{"formula": "Lu2PdAg", "sg": "Fm-3m, no. 225", "case": "(110) surface", "xc": "RPBE", "remark": "relaxed again to a volume 9% larger than its try's", "E_ads(O) from RPBE [eV]": -2.31}
{"formula": "Rh3Te4", "sg": "C2/m, no. 12", "case": "(101) surface", "xc": "RPBE", "E_ads(O) from RPBE [eV]": 2.04, "OH adsorption energy (RPBE) [eV]": 1.07, "RPBE adsorption energy of O relative to that of OH [eV]": 0.97}
{"formula": "MgPd2Sn", "sg": "Fm-3m, no. 225", "case": "(110) surface", "xc": "RPBE", "E_ads(O) from RPBE [eV]": 0.68, "CO adsorption energy (RPBE) [eV]": -0.53, "RPBE adsorption energy of O relative to that of CO [eV]": 1.21}
{"formula": "YNiP", "sg": "P63/mmc, no. 194", "case": "(10-12) surface", "xc": "RPBE", "E_ads(O) from RPBE [eV]": -2.00}
{"formula": "PrCo2B2", "sg": "I4/mmm, no. 139", "case": "(001) surface", "xc": "RPBE", "E_ads(O) from RPBE [eV]": -2.20, "CH3 adsorption energy (RPBE) [eV]": 0.52, "RPBE adsorption energy of O relative to that of CH3 [eV]": -2.73}